DFT results

## zinc-blende SiGe in F-43m, Hg on Si's site, an ordered alloy, charge -1, spin 1/2, about Cs symmetry
PBEsol on HSE06 geometries results
remark: sensitive to the k-mesh
sum of Ge atomic spin populations: 0.56 electrons
sum of Hg atomic spin populations: 0.09 electrons
sum of Si atomic spin populations: 0.34 electrons